Relaxed structures from a DFT study of WOCl4 adsorbed on TiN(111), with a full layer of NH in the places of the next N

They can include metastable forms and reference structures, such as a clean host or a free molecule. Learned potentials proposed many of the starting structures, and made any amorphous part.

A slab (Cl4H12N48O13Ti48W), relaxed in r2SCAN+rVV10 with the first 48 atoms held:
126
Lattice="10.3475 0 0 -5.1737 8.9612 0 0 0 31" pbc="T T F"
O 1.725 0 5
O 6.898 0 5
O -0.862 1.494 5
O 4.311 1.494 5
O 1.725 2.987 5
O 6.898 2.987 5
O -0.862 4.481 5
O 4.311 4.481 5
O -3.449 5.974 5
O 1.725 5.974 5
O -0.862 7.468 5
O 4.311 7.468 5
Ti 3.449 0 5.95
Ti 8.623 0 5.95
Ti 0.862 1.494 5.95
Ti 6.036 1.494 5.95
Ti -1.725 2.987 5.95
Ti 3.449 2.987 5.95
Ti 0.862 4.481 5.95
Ti 6.036 4.481 5.95
Ti -1.725 5.974 5.95
Ti 3.449 5.974 5.95
Ti -4.311 7.468 5.95
Ti 0.862 7.468 5.95
N 0 0 7.17
N 5.174 0 7.17
N 2.587 1.494 7.17
N 7.761 1.494 7.17
N 0 2.987 7.17
N 5.174 2.987 7.17
N -2.587 4.481 7.17
N 2.587 4.481 7.17
N 0 5.974 7.17
N 5.174 5.974 7.17
N -2.587 7.468 7.17
N 2.587 7.468 7.17
Ti 1.725 0 8.389
Ti 6.898 0 8.389
Ti -0.862 1.494 8.389
Ti 4.311 1.494 8.389
Ti 1.725 2.987 8.389
Ti 6.898 2.987 8.389
Ti -0.862 4.481 8.389
Ti 4.311 4.481 8.389
Ti -3.449 5.974 8.389
Ti 1.725 5.974 8.389
Ti -0.862 7.468 8.389
Ti 4.311 7.468 8.389
N 3.449 0 9.609
N 8.623 0 9.608
N 0.863 1.495 9.609
N 6.035 1.494 9.61
N -1.724 2.988 9.609
N 3.449 2.988 9.611
N 0.863 4.482 9.61
N 6.036 4.481 9.609
N -1.723 5.975 9.61
N 3.449 5.974 9.611
N -4.311 7.467 9.61
N 0.862 7.468 9.611
Ti -0.001 0.001 10.826
Ti 5.17 0.001 10.83
Ti 2.59 1.494 10.83
Ti 7.762 1.493 10.826
Ti 0.002 2.991 10.83
Ti 5.173 2.99 10.83
Ti -2.588 4.484 10.83
Ti 2.586 4.483 10.833
Ti 0.002 5.975 10.833
Ti 5.176 5.972 10.83
Ti -2.584 7.469 10.83
Ti 2.589 7.47 10.831
N 1.728 0.001 12.043
N 9.484 1.492 12.047
N 6.898 2.99 12.043
N -0.861 4.483 12.05
N 4.309 7.469 12.046
N 1.727 8.96 12.046
N 4.31 1.494 12.051
N 1.727 2.989 12.05
N 4.312 4.481 12.054
N -3.448 5.973 12.05
N 1.725 5.974 12.052
N -0.862 7.469 12.054
Ti 3.454 0.004 13.304
Ti 8.628 0.009 13.309
Ti 0.865 1.501 13.284
Ti 6.039 1.497 13.276
Ti -1.719 2.993 13.284
Ti 3.453 2.989 13.3
Ti 0.863 4.482 13.302
Ti 6.038 4.487 13.304
Ti -1.724 5.978 13.299
Ti 3.451 5.981 13.295
Ti -4.309 7.472 13.276
Ti 0.867 7.472 13.295
N 0.004 0.001 14.334
N 5.176 0.003 14.344
N 2.586 1.492 14.349
N 7.759 1.496 14.334
N 0 2.989 14.342
N 7.76 4.48 14.348
N 5.175 5.977 14.344
N 2.589 7.469 14.349
N 5.181 2.985 14.353
N 2.587 4.481 14.355
N 0.001 5.975 14.354
N -2.592 7.472 14.352
H 7.671 1.554 15.347
H -5.089 8.903 15.347
H 5.237 0.017 15.36
H 2.513 1.473 15.364
H -0.019 2.933 15.361
H 5.201 2.954 15.369
H 7.783 4.407 15.362
H 2.581 4.481 15.371
H 0.003 5.969 15.371
H 5.156 6.034 15.359
H -2.63 7.469 15.368
H 2.595 7.497 15.369
Cl 6.893 0.037 17.437
Cl 0.829 1.463 17.441
Cl 4.571 7.563 17.443
Cl 8.327 2.897 17.458
W 9.036 0.748 18.064
O 9.035 0.742 19.732

A slab (Cl4H12N48O13Ti48W), relaxed in r2SCAN+rVV10 with the first 48 atoms held:
126
Lattice="10.3475 0 0 -5.1737 8.9612 0 0 0 31" pbc="T T F"
O 1.725 0 5
O 6.898 0 5
O -0.862 1.494 5
O 4.311 1.494 5
O 1.725 2.987 5
O 6.898 2.987 5
O -0.862 4.481 5
O 4.311 4.481 5
O -3.449 5.974 5
O 1.725 5.974 5
O -0.862 7.468 5
O 4.311 7.468 5
Ti 3.449 0 5.95
Ti 8.623 0 5.95
Ti 0.862 1.494 5.95
Ti 6.036 1.494 5.95
Ti -1.725 2.987 5.95
Ti 3.449 2.987 5.95
Ti 0.862 4.481 5.95
Ti 6.036 4.481 5.95
Ti -1.725 5.974 5.95
Ti 3.449 5.974 5.95
Ti -4.311 7.468 5.95
Ti 0.862 7.468 5.95
N 0 0 7.17
N 5.174 0 7.17
N 2.587 1.494 7.17
N 7.761 1.494 7.17
N 0 2.987 7.17
N 5.174 2.987 7.17
N -2.587 4.481 7.17
N 2.587 4.481 7.17
N 0 5.974 7.17
N 5.174 5.974 7.17
N -2.587 7.468 7.17
N 2.587 7.468 7.17
Ti 1.725 0 8.389
Ti 6.898 0 8.389
Ti -0.862 1.494 8.389
Ti 4.311 1.494 8.389
Ti 1.725 2.987 8.389
Ti 6.898 2.987 8.389
Ti -0.862 4.481 8.389
Ti 4.311 4.481 8.389
Ti -3.449 5.974 8.389
Ti 1.725 5.974 8.389
Ti -0.862 7.468 8.389
Ti 4.311 7.468 8.389
N 3.449 0.001 9.61
N 8.624 0.001 9.611
N 0.863 1.493 9.611
N 6.037 1.495 9.611
N -1.725 2.987 9.61
N 3.45 2.986 9.611
N 0.864 4.48 9.608
N 6.035 4.481 9.611
N -1.726 5.975 9.608
N 3.45 5.975 9.61
N -4.313 7.468 9.611
N 0.863 7.469 9.607
Ti 0 0.002 10.836
Ti 5.175 0.002 10.828
Ti 2.589 1.493 10.835
Ti 7.763 1.498 10.833
Ti 0.001 2.986 10.828
Ti 5.175 2.988 10.836
Ti -2.588 4.481 10.828
Ti 2.588 4.481 10.829
Ti 0.001 5.976 10.819
Ti 5.172 5.976 10.835
Ti -2.588 7.469 10.829
Ti 2.588 7.47 10.828
N 6.899 0.002 12.047
N 1.725 2.986 12.048
N -0.863 4.479 12.039
N 1.726 5.976 12.042
N 6.897 5.974 12.048
N -0.862 7.47 12.042
N 1.725 0.001 12.054
N -0.862 1.495 12.054
N 4.312 1.494 12.054
N 6.899 2.988 12.054
N 4.312 4.482 12.054
N 4.311 7.468 12.054
Ti 3.451 0.009 13.3
Ti 0.86 1.506 13.3
Ti 6.033 1.492 13.296
Ti -1.724 2.988 13.299
Ti 3.451 3.001 13.298
Ti 0.864 4.487 13.272
Ti 6.048 4.485 13.3
Ti -1.719 5.979 13.273
Ti 3.455 5.98 13.3
Ti -4.301 7.476 13.298
Ti 0.861 7.466 13.281
Ti 3.449 8.958 13.296
N -0.002 2.994 14.349
N -2.58 4.483 14.348
N 2.586 4.485 14.344
N -0.001 5.973 14.325
N -2.583 7.469 14.344
N 2.585 7.465 14.347
N -0.002 8.959 14.345
N 0 0.002 14.353
N 2.585 1.5 14.355
N 7.757 1.489 14.354
N 5.175 2.988 14.353
N 5.18 5.976 14.355
H -0.032 5.911 15.339
H 2.585 1.491 15.37
H 7.75 1.475 15.37
H 5.17 2.978 15.368
H 0.016 3.08 15.363
H -2.514 4.54 15.363
H 2.493 4.501 15.359
H 5.173 5.971 15.371
H -2.525 7.397 15.358
H 2.474 7.469 15.358
H 0.056 8.865 15.357
H 5.167 8.954 15.368
O 0.982 7.721 17.024
Cl 0.993 4.526 17.431
Cl -1.773 6.086 17.424
W 0.378 6.673 18.202
Cl 2.076 6.445 19.721
Cl -0.706 8.034 19.693

A slab (Cl4H12N48O13Ti48W, net moment 1 μB), relaxed in r2SCAN+rVV10 with the first 48 atoms held:
126
Lattice="10.3475 0 0 -5.1737 8.9612 0 0 0 31" pbc="T T F"
O 1.725 0 5
O 6.898 0 5
O -0.862 1.494 5
O 4.311 1.494 5
O 1.725 2.987 5
O 6.898 2.987 5
O -0.862 4.481 5
O 4.311 4.481 5
O -3.449 5.974 5
O 1.725 5.974 5
O -0.862 7.468 5
O 4.311 7.468 5
Ti 3.449 0 5.95
Ti 8.623 0 5.95
Ti 0.862 1.494 5.95
Ti 6.036 1.494 5.95
Ti -1.725 2.987 5.95
Ti 3.449 2.987 5.95
Ti 0.862 4.481 5.95
Ti 6.036 4.481 5.95
Ti -1.725 5.974 5.95
Ti 3.449 5.974 5.95
Ti -4.311 7.468 5.95
Ti 0.862 7.468 5.95
N 0 0 7.17
N 5.174 0 7.17
N 2.587 1.494 7.17
N 7.761 1.494 7.17
N 0 2.987 7.17
N 5.174 2.987 7.17
N -2.587 4.481 7.17
N 2.587 4.481 7.17
N 0 5.974 7.17
N 5.174 5.974 7.17
N -2.587 7.468 7.17
N 2.587 7.468 7.17
Ti 1.725 0 8.389
Ti 6.898 0 8.389
Ti -0.862 1.494 8.389
Ti 4.311 1.494 8.389
Ti 1.725 2.987 8.389
Ti 6.898 2.987 8.389
Ti -0.862 4.481 8.389
Ti 4.311 4.481 8.389
Ti -3.449 5.974 8.389
Ti 1.725 5.974 8.389
Ti -0.862 7.468 8.389
Ti 4.311 7.468 8.389
N 3.449 0 9.609
N 8.623 0 9.608
N 0.863 1.495 9.609
N 6.035 1.494 9.61
N -1.724 2.988 9.609
N 3.449 2.988 9.611
N 0.863 4.482 9.61
N 6.036 4.481 9.609
N -1.724 5.975 9.61
N 3.449 5.974 9.611
N -4.311 7.467 9.61
N 0.862 7.468 9.611
Ti -0.002 0.001 10.823
Ti 5.169 0.002 10.83
Ti 2.59 1.494 10.83
Ti 7.762 1.493 10.823
Ti 0.003 2.991 10.829
Ti 5.173 2.991 10.829
Ti -2.588 4.484 10.829
Ti 2.587 4.483 10.833
Ti 0.002 5.975 10.832
Ti 5.177 5.971 10.829
Ti -2.583 7.469 10.83
Ti 2.589 7.471 10.829
N 1.728 0.001 12.043
N 6.901 -0.001 12.044
N 9.484 1.492 12.045
N 1.727 2.99 12.05
N 6.897 2.99 12.042
N -0.861 4.483 12.049
N 4.309 7.469 12.044
N 4.31 1.494 12.052
N 4.312 4.481 12.055
N -3.448 5.973 12.05
N 1.725 5.974 12.052
N -0.863 7.469 12.054
Ti 3.456 0.005 13.31
Ti 8.628 0.009 13.311
Ti 0.865 1.5 13.284
Ti 6.04 1.498 13.278
Ti -1.719 2.994 13.282
Ti 3.453 2.989 13.302
Ti 0.862 4.481 13.305
Ti 6.038 4.489 13.309
Ti -1.724 5.979 13.301
Ti 3.45 5.981 13.298
Ti -4.309 7.473 13.275
Ti 0.867 7.472 13.294
N 0.004 0.002 14.329
N 5.178 0.002 14.344
N 7.758 1.494 14.33
N -0.003 2.99 14.338
N 7.76 4.479 14.347
N 5.175 5.978 14.343
N 2.591 7.469 14.346
N 2.585 1.492 14.35
N 5.181 2.985 14.353
N 2.586 4.481 14.355
N 0.001 5.975 14.354
N -2.592 7.472 14.352
H 7.681 1.573 15.344
H -5.096 8.898 15.345
H 5.256 0.019 15.359
H 2.499 1.473 15.365
H -0.015 2.915 15.357
H 5.208 2.953 15.369
H 7.792 4.396 15.362
H 2.58 4.482 15.372
H 0.006 5.974 15.37
H 5.148 6.051 15.358
H -2.639 7.469 15.368
H 2.585 7.512 15.366
Cl 0.752 1.582 17.391
Cl 8.147 2.838 17.419
Cl 4.678 7.583 17.402
Cl 1.728 8.839 17.385
W 9.001 0.728 18.046
O 9.001 0.721 19.714

A slab (Cl4H12N48O13Ti48W, net moment 0.9 μB), relaxed in rev-vdW-DF2 with the first 48 atoms held:
126
Lattice="10.362 0 0 -5.181 8.9737 0 0 0 31.0434" pbc="T T F"
O 1.727 0 5.007
O 6.908 0 5.007
O -0.863 1.496 5.007
O 4.317 1.496 5.007
O 1.727 2.991 5.007
O 6.908 2.991 5.007
O -0.863 4.487 5.007
O 4.317 4.487 5.007
O -3.454 5.982 5.007
O 1.727 5.982 5.007
O -0.863 7.479 5.007
O 4.317 7.479 5.007
Ti 3.454 0 5.958
Ti 8.635 0 5.958
Ti 0.863 1.496 5.958
Ti 6.045 1.496 5.958
Ti -1.727 2.991 5.958
Ti 3.454 2.991 5.958
Ti 0.863 4.487 5.958
Ti 6.045 4.487 5.958
Ti -1.727 5.982 5.958
Ti 3.454 5.982 5.958
Ti -4.317 7.479 5.958
Ti 0.863 7.479 5.958
N 0 0 7.18
N 5.181 0 7.18
N 2.591 1.496 7.18
N 7.772 1.496 7.18
N 0 2.991 7.18
N 5.181 2.991 7.18
N -2.591 4.487 7.18
N 2.591 4.487 7.18
N 0 5.982 7.18
N 5.181 5.982 7.18
N -2.591 7.479 7.18
N 2.591 7.479 7.18
Ti 1.727 0 8.401
Ti 6.908 0 8.401
Ti -0.863 1.496 8.401
Ti 4.317 1.496 8.401
Ti 1.727 2.991 8.401
Ti 6.908 2.991 8.401
Ti -0.863 4.487 8.401
Ti 4.317 4.487 8.401
Ti -3.454 5.982 8.401
Ti 1.727 5.982 8.401
Ti -0.863 7.479 8.401
Ti 4.317 7.479 8.401
N 3.453 0.001 9.623
N 8.636 0.001 9.621
N 0.865 1.497 9.623
N 6.043 1.496 9.622
N -1.726 2.993 9.622
N 3.454 2.992 9.624
N 0.865 4.489 9.623
N 6.045 4.487 9.622
N -1.726 5.984 9.623
N 3.455 5.983 9.624
N -4.317 7.478 9.624
N 0.863 7.479 9.623
Ti -0.001 0.001 10.842
Ti 5.178 0.002 10.845
Ti 2.594 1.497 10.848
Ti 7.774 1.496 10.839
Ti 0.003 2.996 10.845
Ti 5.181 2.996 10.845
Ti -2.591 4.491 10.845
Ti 2.591 4.489 10.848
Ti 0.001 5.983 10.848
Ti 5.184 5.98 10.847
Ti -2.588 7.48 10.848
Ti 2.593 7.482 10.844
N 1.73 0.001 12.063
N 6.912 0 12.06
N 4.316 1.497 12.067
N 9.498 1.494 12.06
N 1.729 2.994 12.068
N 6.907 2.995 12.057
N -0.862 4.49 12.066
N 4.319 4.487 12.07
N -3.453 5.982 12.069
N 1.727 5.982 12.065
N -0.865 7.479 12.069
N 4.316 7.481 12.063
Ti 3.461 0.003 13.323
Ti 8.636 0.009 13.328
Ti 0.867 1.5 13.297
Ti 6.045 1.498 13.289
Ti -1.721 2.996 13.289
Ti 3.459 2.994 13.316
Ti 0.864 4.486 13.32
Ti 6.046 4.493 13.322
Ti -1.726 5.984 13.315
Ti 3.455 5.99 13.305
Ti -4.316 7.484 13.298
Ti 0.865 7.481 13.3
N 0.004 0.002 14.364
N 5.184 0.003 14.368
N 2.588 1.496 14.381
N 7.772 1.494 14.358
N -0.002 2.994 14.364
N 5.189 2.988 14.38
N 2.591 4.49 14.382
N 7.772 4.481 14.378
N 0.003 5.985 14.38
N 5.181 5.986 14.372
N -2.593 7.481 14.381
N 2.592 7.478 14.368
H 5.269 0.004 15.393
H 2.54 1.482 15.406
H 7.684 1.63 15.374
H -0.033 2.91 15.39
H 5.223 2.949 15.405
H 7.79 4.415 15.403
H 2.594 4.5 15.407
H 0.017 5.998 15.406
H 5.146 6.042 15.396
H -2.624 7.475 15.406
H 2.565 7.48 15.397
H -5.145 8.956 15.392
Cl 0.174 1.667 17.509
Cl 7.439 2.551 17.535
Cl 4.481 7.556 17.497
Cl 1.395 8.425 17.501
W 8.555 0.559 18.144
O 8.558 0.548 19.826

A slab (Cl4H12N48O13Ti48W, net moment 0.9 μB), relaxed in vdW-DF2 with the first 48 atoms held:
126
Lattice="10.6041 0 0 -5.3021 9.1834 0 0 0 31.7688" pbc="T T F"
O 1.768 0 5.124
O 7.069 0 5.124
O -0.883 1.531 5.124
O 4.418 1.531 5.124
O 1.768 3.061 5.124
O 7.069 3.061 5.124
O -0.883 4.592 5.124
O 4.418 4.592 5.124
O -3.535 6.122 5.124
O 1.768 6.122 5.124
O -0.883 7.653 5.124
O 4.418 7.653 5.124
Ti 3.534 0 6.098
Ti 8.837 0 6.098
Ti 0.883 1.531 6.098
Ti 6.186 1.531 6.098
Ti -1.768 3.061 6.098
Ti 3.534 3.061 6.098
Ti 0.883 4.592 6.098
Ti 6.186 4.592 6.098
Ti -1.768 6.122 6.098
Ti 3.534 6.122 6.098
Ti -4.418 7.653 6.098
Ti 0.883 7.653 6.098
N 0 0 7.348
N 5.302 0 7.348
N 2.651 1.531 7.348
N 7.953 1.531 7.348
N 0 3.061 7.348
N 5.302 3.061 7.348
N -2.651 4.592 7.348
N 2.651 4.592 7.348
N 0 6.122 7.348
N 5.302 6.122 7.348
N -2.651 7.653 7.348
N 2.651 7.653 7.348
Ti 1.768 0 8.597
Ti 7.069 0 8.597
Ti -0.883 1.531 8.597
Ti 4.418 1.531 8.597
Ti 1.768 3.061 8.597
Ti 7.069 3.061 8.597
Ti -0.883 4.592 8.597
Ti 4.418 4.592 8.597
Ti -3.535 6.122 8.597
Ti 1.768 6.122 8.597
Ti -0.883 7.653 8.597
Ti 4.418 7.653 8.597
N 3.533 0 9.847
N 8.837 0 9.844
N 0.884 1.532 9.847
N 6.185 1.531 9.846
N -1.766 3.063 9.846
N 3.534 3.062 9.848
N 0.885 4.593 9.846
N 6.186 4.592 9.846
N -1.767 6.124 9.848
N 3.535 6.122 9.848
N -4.418 7.652 9.848
N 0.883 7.653 9.847
Ti 5.297 0.002 11.096
Ti 10.601 0.001 11.095
Ti 2.655 1.53 11.101
Ti 7.956 1.528 11.09
Ti 0.004 3.069 11.097
Ti 5.303 3.068 11.098
Ti -2.654 4.596 11.097
Ti 2.648 4.592 11.101
Ti 0.001 6.12 11.101
Ti 5.307 6.117 11.099
Ti -2.648 7.657 11.102
Ti 2.655 7.659 11.095
N 1.77 0 12.343
N 7.072 0 12.337
N 4.416 1.531 12.345
N 9.72 1.528 12.337
N 1.768 3.064 12.347
N 7.068 3.065 12.334
N -0.882 4.594 12.345
N 4.42 4.59 12.348
N -3.534 6.121 12.349
N 1.766 6.12 12.342
N -0.886 7.654 12.347
N 4.418 7.655 12.34
Ti 3.542 0.003 13.645
Ti 8.837 0.007 13.649
Ti 0.887 1.535 13.612
Ti 6.185 1.532 13.601
Ti -1.761 3.066 13.601
Ti 3.541 3.065 13.631
Ti 0.885 4.591 13.646
Ti 6.187 4.598 13.646
Ti -1.766 6.123 13.631
Ti 3.536 6.129 13.613
Ti -4.418 7.659 13.617
Ti 0.885 7.656 13.611
N 0.001 0 14.677
N 5.303 0.004 14.677
N 2.649 1.53 14.694
N 7.955 1.53 14.665
N -0.002 3.062 14.679
N 5.31 3.058 14.692
N 2.651 4.596 14.695
N 7.953 4.584 14.693
N 0.003 6.125 14.694
N 5.302 6.124 14.685
N -2.652 7.655 14.695
N 2.65 7.653 14.675
H 0.021 0.008 15.7
H 2.616 1.525 15.715
H 7.882 1.651 15.678
H -0.041 2.993 15.7
H 5.345 3.014 15.713
H 7.965 4.531 15.713
H 2.664 4.612 15.716
H 0.02 6.153 15.715
H 5.266 6.174 15.705
H -2.676 7.649 15.716
H 2.634 7.62 15.697
H 0.071 9.177 15.698
Cl -0.104 1.573 17.899
Cl 7.332 2.436 17.927
Cl 4.344 7.596 17.886
Cl 1.183 8.445 17.904
W 8.494 0.416 18.566
O 8.502 0.406 20.269
